ordered Sc<sub>0.4</sub>In<sub>0.2</sub>Ga<sub>0.4</sub>N in Immm, lattice parameters set to Sc<sub>2</sub>InAl<sub>2</sub>N<sub>5</sub> values
functional: r²SCAN+rVV10
calculated E<sub>gap</sub>: 1.70 eV

willemite-II Si<sub>3</sub>N<sub>4</sub>, uniaxial strain ∥ [001]: -1.5%
functional: PBE+D3(BJ)
calculated E<sub>gap</sub>: 4.01 eV
experimental value: unstrained Si3N4 (amorphous): band gap 5.0 eV (298 K)

Cd<sub>2</sub>HgSeTe<sub>2</sub> in P3m1, +1.5% (0001) biaxial strain
functional: PBEsol0
calculated E<sub>gap</sub>: 1.00 eV

B<sub>2</sub>NAs in P-4m2, +0.5% (110) biaxial strain
functional: HSE
calculated E<sub>gap</sub>: 0.91 eV